A surface Ru atom (bonded to 9 Ru, and to C of the adsorbate; level with the adsorbate-free surface's top heavy atom) beside intact adsorbed CF3COOH on bare Ru(0001) slab (areal coverage of 0.99 per square nanometer) was studied in r2SCAN ΔSCF on r2SCAN+rVV10 geometries (remark: its lab check passed, but had no case like this), where its Ru 3d5/2 binding energy (referenced to the Fermi level, calibrated to one measured line) equals 279.65 eV, its Ru 3d5/2 chemical shift referenced to the substrate's own Ru 3d5/2 line equals -0.35 eV, its initial-state component of the Ru 3d5/2 binding energy shift with respect to the substrate line equals -0.36 eV and its screening component of the substrate-referenced ruthenium 3d5/2 binding-energy shift equals 0.01 eV.